At the r2SCAN+rVV10//rev-vdW-DF2 level, Ir(cod)Cp adsorbed on Ir(211) precovered with 7.7 O per nm² (1.82 nm² cell, cod: 1,5-cyclooctadiene) (remark: the same calculation in rev-vdW-DF2 missed its lab check on clean surfaces; it binds differently on the clean surface) shows a change in adsorption energy relative to the clean surface (positive = weaker binding) of 2.24 eV.
At the r2SCAN ΔSCF on r2SCAN+rVV10 geometries level, a C atom (bonded to 3 H and N; one of 4 alike) of intact adsorbed SiMe2(NMe2)2 on clean (110) surface of InP (surface coverage 0.68 nm⁻²) (remark: not checked against measurements) shows a ΔEb(C 1s) vs. C bound to 3 H and one N in gaseous (CH3)2Si[N(CH3)2]2 of -0.14 eV, an initial-state component of the C 1s chemical shift with respect to C with one N and 3 H neighbours in bis(dimethylamino)dimethylsilane vapour of 0.99 eV and a final-state contribution to the C 1s binding-energy shift relative to C bonded to 3 H and N in gas-phase SiMe2(NMe2)2 of -1.13 eV.
At the HSE06 on r2SCAN geometries level, an O atom (bonded to 3 In and 1 Ga; 2.90 Å from the defect) at an O vacancy holding two H (charge 0; as two H on metals; the missing O was bonded to 1 In and 2 Ga; nearest metals Ga at 2.0 Å, Ga at 2.1 Å, In at 2.4 Å, In at 2.9 Å and Ga at 3.6 Å) in a-InGaO (In:Ga = 2:1) (remark: such values missed their lab check; a learned potential made the glass; the sign means little, as η is near 1) shows a ¹⁷O C_Q of 3.44 MHz.
According to PBEsol, the band of the rock of CH3 bonded to N (the lower in wavenumber of 2 such; one mode per cell) at the reacting site after the step N-Hf(NH2)(NEtMe)2* + NH3 → N-Hf(NH2)2(NEtMe)* + HNEtMe (earlier: Hf(NEtMe)4 binds at N-H and loses NEtMe as HNEtMe, then NH3 replaces the grafted group's NEtMe with NH2, releasing HNEtMe) on β-Si3N4(0001) functionalized with NH2 at 6.0/nm² and NH at 6.0/nm² (A_cell = 1.5 nm²) (remark: not checked against measurements; the product may have lower forms; rough, from few k-points) has an IR intensity per cell summed over both in-plane directions of 1.1 km/mol.
At the r2SCAN ΔSCF on HSE06 geometries level, an O atom (bonded to 3 Zr at 2.00 to 2.21 Å; 4.8 Å from the defect's centre; 2.4 Å into the amorphous ZrO2 from the interface) at interstitial H (charge -1; 4.0 Å into the amorphous ZrO2 from the interface) in a stack of all-amorphous ZrO2-on-Al2O3 stack (remark: atoms' shifts narrowly missed their lab check; one small model of the interface; includes a wider rearrangement of the stack) shows an oxygen 1s binding energy minus its average over the interior of the amorphous ZrO2 lacking the defect of 0.06 eV.
According to r2SCAN, an In atom (bonded to 6 O; 3.82 Å from the defect) at interstitial H (charge -1; as H on metal; nearest metals Zn at 1.6 Å, Zn at 1.9 Å, In at 2.0 Å, Zn at 2.2 Å and In at 3.4 Å) in amorphous In-Ga-Zn oxide (In:Ga:Zn = 5:1:6) (remark: such values missed their lab check, which had only other elements; a learned potential made the glass; usually not the lowest form at this charge) has a ¹¹⁵In NQCC (C_Q) of -116 MHz and a η (EFG) of 0.87.
At the HSE06 ΔSCF level, an N atom (bonded to 1 H at 1.03 Å and 3 Si at 1.83 to 1.93 Å; 4.6 Å from the defect's centre; 4.7 Å into the amorphous Si2N2O from the other interface) at an O vacancy (charge +2; 2.8 Å into the amorphous Si2N2O from the interface) in a stack of Si2N2O on (001)-oriented Si (remark: atoms' shifts narrowly missed their lab check; one small model of the interface) shows a nitrogen 1s binding energy minus its average over the interior of the amorphous Si2N2O lacking the defect of 3.12 eV.
At the r2SCAN level, h-BN-like GaN with 33.3% Gd substitution on the cation sublattice, layers constrained to be planar (Ga32Gd16N48 SQS supercell, one configuration, coherent with wurtzite (0001) at -1% biaxial strain) (remark: not checked against measurements) shows an a lattice parameter of 3.379 Å and a lattice parameter c of 5.678 Å.
At the RPBE ΔSCF on r2SCAN+rVV10 geometries level, a Si atom (bonded to 3 O and C) of intact adsorbed (3-aminopropyl)triethoxysilane on Ru(0001) surface with a monolayer of hydrogen adsorbed at fcc hollow sites (surface coverage 0.63 nm⁻²) (remark: its lab check passed, but had no case like this; at best metastable, as a reacted form is lower; the hole is probably overscreened in this small cell) shows a Si 2p3/2 core-level binding energy (CLBE, Fermi-level reference, aligned to one measured peak) of 101.88 eV.
At the r2SCAN level, a freestanding 1.17-nm-thick (010)-oriented thin film of NiSi (nickel monosilicide) in Pnma (slab of 7 atomic layers, ordered Cl adlayer (3.5 atoms/nm²) on the top surface, 300 K, transport along [001]) (remark: not checked against measurements) shows a ballistic electrical conductance per unit transverse length of 5.98 G₀/nm, a conductance per unit cross-section in the ballistic limit of 0.397 ×10¹⁵ S/m², a (G_bal/A)/(G_bal/A)_bulk of 0.789, a conductivity relative to bulk at the same constant relaxation time of 0.467 and a ballistic conductance ratio G/G_clean (same crystallographic direction) of 0.889.
At the RPBE//rev-vdW-DF2 level, the reaction Cu(P(CH3)3)Cp(g) + 2 [AlH(CH3)2]2(g) → CuAl(s) + Al(CH3)2Cp(g) + 2 Al(CH3)3(g) + P(CH3)3(g) + 2 H2(g) (remark: this method missed its lab check, putting depositions too far uphill) shows an electronic reaction energy ΔEr of 0.19 eV, a free energy change of the reaction at 200 °C, 1 bar of each gas of -1.94 eV, a free energy change of the reaction at 300 °C, 1 bar of each gas of -2.34 eV and a free energy change of the reaction at 400 °C, 1 bar of each gas of -2.74 eV.
According to HSE06, a Cr interstitial neighboring a substitutional Al atom in silicon-I (lowest formation energy configuration for each q) has a defect relaxation volume in charge state +1 at EF = E_VBM of 12.5 Å³, a relaxation volume ΔV_rel of the +1 charge state, Fermi energy at the conduction band edge of 9.7 Å³, a minimum dE_f/dε over defect orientations for biaxial tensile strain in the (001) plane, q = +1, EF at the VBM of -116 meV/%, a max. slope of formation energy vs. (001) biaxial tensile strain across orientational variants of the defect, q = +1, EF = VBM of -56 meV/%, a strain sensitivity of the defect formation energy under [110] uniaxial tensile stress, signed minimum over orientations (q = +1, Fermi level at VBM) of -66 meV/% and a formation energy change per unit tensile strain under [110] uniaxial stress, highest value over orientations, q = +1, EF at the valence band maximum of -6 meV/%.
According to DD-PBE0 on HSE06 geometries, B on N's site in BN in F-43m (charge 0, spin 1, about Cs symmetry, nucleus: N with 4 B at 1.55 to 1.58 Å, 2.6 Å from the atom with the most spin, mean of 2 alike) (remark: the ground state is unsure) has an isotropic hyperfine parameter A_iso of ¹⁴N of 3.90 MHz, a ¹⁴N dipolar HFCC A_dip (A∥ = A_iso + 2A_dip) of 1.49 MHz, a CQ(¹⁴N) of -0.25 MHz and a site spin magnetisation (Voronoi-cell integration) of 0.045 electrons.
At the HSE06+D3(BJ) level, an O dangling bond (backed by one Si) with added H near the interface of amorphous SiO2 on monolayer MoS2 (0.7 Å from interface 2 on the amorphous SiO2 side) (remark: one site in one model; includes a wider rearrangement of the stack; the defect moves or rebonds away from this site; a lower structure may be missing; this method missed its lab check) shows an energy released on binding a free H atom, with the defect in charge state 0 both before and after of 5.24 eV and a binding energy (positive if bound) relative to a free H atom, Fermi level at the VBM of monolayer MoS2 of 4.03 eV.
According to r2SCAN, Sb-doped MgZnO2 (Pmc2₁) with 3.12% of the Mg sites replaced by Sb (6.6×10²⁰ cm⁻³) (neutral dopants arranged periodically in an ordered alloy, fixed undoped r2SCAN cell, without spin-orbit interaction) (remark: not checked against measurements) has a Fermi level relative to the conduction band minimum of 0.600 eV.
At the r2SCAN+rVV10 level, a neutral Bi atom on As's site in clean GaAs(111)A-2×2 (1.66 nm² cell) (remark: this method missed its lab check) shows a segregation energy from the sixth atomic layer to the second atomic layer (a fourfold site), negative if favourable of -0.37 eV, a segregation energy from layer 6 to a threefold site in layer 2, negative if favored of -0.67 eV and a segregation energy from the sixth to the fourth atomic layer, negative if favourable of -0.10 eV.